Calculated properties

N₃W₂ in P6₃/mmc, under an applied pressure of 1.5 GPa | vdW-DF3-opt1 | theoretical band gap: 0.00 eV
AlGaHf₆N in P3m1, with the lattice vectors of Hf₆InGaN | PET-OMat-S (machine-learned potential) | elastic constant C44: 52.38 GPa | Poisson's ratio (Hill average): 0.281 | longitudinal speed of sound in a polycrystal: 4.049 km/s | transverse speed of sound in a polycrystal: 2.235 km/s | elastic Debye temperature: 278.1 K
CCoFe₂Y in P4/mmm | r2SCAN+rVV10 | density of states within about 0.2 eV of the Fermi level: 0.826 states/eV per atom | spin polarisation near the Fermi level: -69.99 % | largest spin moment on one atom: 2.560 μB
chalcopyrite CuGaTe₂ in I4̄2d, uniaxial [110] strain of +0.5% | GW (G0W0 from PBE) | theoretical smallest direct gap: 0.948 eV; vs experimental value: unstrained CuGaTe2 (chalcopyrite, I-42d): band gap 1.23 eV
Ag₃Al₄Ir₆Rh₃ in Cm | MACE-MPA-0 (machine-learned potential) | formation energy: -0.19 eV per atom
Mo₃NbSe₆Te₂ in P3m1, under an applied pressure of 6 GPa | rev-vdW-DF2 | density of states within about 0.4 eV of the Fermi level: 0.314 states/eV per atom
Ag₂AuIn₆Pd in P2, with the lattice vectors of PdAuAg₂Sn₆ | SCAN | density of states within about 0.2 eV of the Fermi level: 0.384 states/eV per atom
Sc2CrNi9 in P4/mmm, +1.5% uniaxial strain along [001] | BEEF-vdW | volume: 12.4 Å³ per atom
Al₄Co₄NbTaTi₂ in Cm, biaxial ε∥ = -3%, (001) plane | optB88-vdW | theoretical band gap: 0.00 eV
AlAs₃Ga₃N in P3m1 | DFT-r2SCAN | formation energy: -0.29 eV per atom
Ir₂MgSn₂ in P4/nmm | DFT-r2SCAN | energy relative to the P-3m1 structure: 204.6 meV/atom
Mg₂O₄Pb in C2/m | DFT-HSE06 | theoretical band gap: 2.70 eV
wolframite-type MgO₄W in P2/c | DFT-HSE06 (remark: doubtful: two programs disagree under PBEsol) | hole mass (harmonic mean over directions): 2.353 m_e
PbGeSi4N8 in I-4 | PET-OMat-S (machine-learned potential) | shear modulus (Hill average): 110.0 GPa | Young's modulus (Hill average): 279.5 GPa | elastic constant C11: 315.4 GPa | elastic constant C12: 136.5 GPa | elastic constant C13: 159.8 GPa | elastic constant C33: 285.1 GPa
Ni3In in Pm-3m | OFR2 | volume: 12.5 Å³ per atom
O₅Ru₄ in Cmcm | HSE12s | density of states within about 0.4 eV of the Fermi level: 0.255 states/eV per atom
NiPtTi₂ in Pmm2, under an applied pressure of 2 GPa | PET-OMAD-S (machine-learned potential) | volume: 14.0 Å³ per atom
BiFeO₆SrTi in R3 | B1WC (remark: not the ground state) | magnetic moment: 0.50 μB per atom
FeS₂Se₂W in C2/m, with the lattice vectors of SnWS₂Se₂ | DFT-HSE06 | theoretical band gap: 0.00 eV
InLu₅Ru₄ in P4/mmm | r2SCAN-L | formation energy: -0.49 eV per atom
C₃H₁₂TlN in R3m, under an applied pressure of 3 GPa | r2SCAN+D3(BJ) (remark: doubtful) | hole mass (harmonic mean over directions): 0.984 m_e
PdSc₂Zr in P4/mmm, +1% (001) biaxial strain, out-of-plane dimension fixed | PET-OMAD-S (machine-learned potential) | energy relative to the unstrained cell: 2.298 meV/atom | mean in-plane stress, positive in tension: 1.811 GPa
Na2PbI4 in Imma, Imma order with 62% unlike pairs | PET-OMat-S (machine-learned potential) | transverse speed of sound in a polycrystal: 1.409 km/s | elastic Debye temperature: 136.3 K
Fe₃Si₂W in P4/mmm | r2SCAN+rVV10 | density of states within about 0.2 eV of the Fermi level: 0.404 states/eV per atom